* Pd diffusion along the (11-22)[1-100] symmetric tilt grain boundary in hcp Ru: r2SCAN (remark: this method missed its lab check) migration barrier of the pair of substitutional Pd and a vacancy on Ru sites (along [1-100]) 2.16 eV, migration barrier of the pair of substitutional Pd and a vacancy on Ru sites (along [11-2-3]) 1.39 eV